Simulation summary

1. TiAl2 (I41/amd), Mo substituting for Al (next to 8 Al and 4 Ti), 1 in 16: r²SCAN energy of substitution 0.66 eV
2. YPdGa2 (Cmcm), Cd substituting for Ga, 1 in 16: HSE06 energy of substitution 0.88 eV
3. V2MoIr (Fm-3m), substitutional Zr impurity at the vanadium site, 1 out of 16: BEEF-vdW energy of substitution 0.15 eV
4. aluminum niobate (AlNbO4) (I4_1md), substitutional Ge impurity at the Al site, 1 out of 6: PET-OMat-S (machine-learned potential) energy of substitution 3.94 eV
5. Ca6YSe8 (I4/mmm), Hf substituting for Ca, 1 in 12: MACE-MPA-0 (machine-learned potential) energy of substitution 0.54 eV
6. titanite-type CaGe2O5 (C2/c), substitutional Si impurity at the Ge site (6-fold site), 1 out of 8: GGA-PBEsol energy of substitution -2.85 eV
7. Sr2H3NO6 (P-62m), substitutional Ba impurity at the Sr site, 1 out of 4: PET-OMat-S (machine-learned potential) energy of substitution 0.29 eV
8. K2NiF4-type Ba2ZrO4, substitutional C impurity at the O site (next to 2 Zr), 1 out of 20: r²SCAN energy of substitution 8.98 eV
9. MgPd9Zn2 (P4/mmm), substitutional Al impurity at the Zn site, 1 out of 8: r²SCAN energy of substitution -1.13 eV
10. Hf2AsP (R3m), substitutional Sc impurity at the Hf site (site 2 of 2), 1 out of 26: r2SCAN+SOC (remark: doubtful: it includes the strain energy of another functional's geometry) energy of substitution -0.41 eV
11. SnTiO3 (P-1), substitutional Bi impurity at the Sn site, 1 out of 6: N12 energy of substitution 1.56 eV
12. orthorhombic barium disilicide, substitutional Au impurity at the Si site (site 1 of 3), 1 out of 32: r2SCAN+rVV10 energy of substitution 0.95 eV